Calculated properties

InGaZnO4 (amorphous), In atom (bonded to 6 O; 2.48 Å from the defect) at interstitial H (charge +1; as a hydroxyl; nearest metals In at 2.5 Å, Zn at 2.5 Å, Zn at 2.5 Å, Ga at 2.8 Å and Zn at 3.1 Å) / DFT (r2SCAN) (remark: not checked against measurements; a learned potential made the glass; without the cell's charged background, about 0.2 eV higher per unit of positive charge; with the core hole its sign may differ) / initial-state indium 1s core-electron binding energy minus its mean value in the film without defects: -0.02 eV / In 1s binding energy shift without final-state effects, relative to the same atom in the absence of the defect: 0.34 eV
the reaction SiI3OCH3* → SiI2OCH3* + I* on Si-terminated NbSi2(10-12) precovered with 11.7 O per nm², 1.53 nm² cell / harmonic transition-state theory on RPBE//rev-vdW-DF2 (remark: the layer has a lower arrangement that the search missed; the surface itself rearranges; the layer rearranges into a higher form than its reference, and a lower one may exist; may include a further rebuilding of the surface; any barrier to entering the layer is left out) / base-10 logarithm of the reaction probability per incident gas molecule at 300 °C, if not blocked by the layer: -17.2
W in Pm-3n, I migration by the interstitial mechanism, under 1 bar each of HI and H2, as if the solution stayed dilute and no compound formed / PBEsol + harmonic transition-state theory on rescaled r2SCAN geometries and vibrations (remark: not checked against measurements; the small cell strains the interstitial, raising its energy; the small cell strains the saddle, raising its energy) / log₁₀[Φ/(atoms m⁻¹ s⁻¹)] at 100 °C: -146.6 / log₁₀[Φ/(atoms m⁻¹ s⁻¹)] at 400 °C: -73.9 / log₁₀[Φ/(atoms m⁻¹ s⁻¹)] at 800 °C: -40.2
reaction Rh(CH2CHCHCH2)(Cp)* → Rh(Cp)* + CH2CHCHCH2* on Rh(111) precovered with 12.7 H per nm², 1.57 nm² cell / harmonic transition-state theory on rev-vdW-DF2 (remark: this method missed its lab check on clean surfaces' barriers; an adsorbate's ring lies on the surface, and has nearly left its metal; an adsorbed state may be short-lived; no saddle was found on the path; may be too fast, as any rise to the separated fragments isn't counted) / log10 of the forward rate constant in s⁻¹ at 200 °C: -0.9 / log10 of the forward rate constant in s⁻¹ at 300 °C: 2.2 / log10 of the forward rate constant in s⁻¹ at 400 °C: 4.4
aluminum nitride, calcium–calcium defect pair (Ca_Al–Ca_Al), charge -1, spin 1/2, about Cs symmetry, nucleus: N with 4 Al at 1.88 to 1.91 Å, 2.89 Å from the atom with the most spin, mean of 2 alike / hybrid DFT (HSE06) / p-projected spin magnetization within the atom's PAW sphere: 0.013 electrons
diamond-cubic Ge in Fd-3m, S on Ge's site next to interstitial O, at the measured lattice, charge +1, spin 1/2, about C1 symmetry, nucleus: S with 3 Ge at 2.34 to 2.47 Å, part of the defect, 2.88 Å from the atom with the most spin / PBEsol on HSE06 geometries / quadrupole coupling constant (QCC) eQV_zz/h for sulfur-33: 12.2 MHz / Voronoi atomic spin population ρ: 0.064 electrons
*Al(CH2CHCH2)(CH3) → *Al(CH2CHCH2) + *CH3 on the Al-terminated (10-11) facet of Ni2Al3 / harmonic transition-state theory on RPBE//rev-vdW-DF2 (remark: the barrier may be too low, as DFT didn't follow the whole path) / log10 of the forward rate constant in s⁻¹ at 200 °C: 4.5 / log10 of the forward rate constant in s⁻¹ at 300 °C: 5.8 / log10 of the forward rate constant in s⁻¹ at 400 °C: 6.8 / 300 °C reverse rate constant per site at unit coverages, log10(k/s⁻¹): 3.3
tantalum metal in Im-3m, O interstitial at a ⟨100⟩ edge dislocation, Burgers vector ⟨100⟩, line along ⟨011⟩, glide plane (011), one defect per 9.3 Å of line / RPBE on PBEsol geometries (remark: the same calculation in r2SCAN missed its lab check) / defect–dislocation binding energy, positive for attraction: 0.84 eV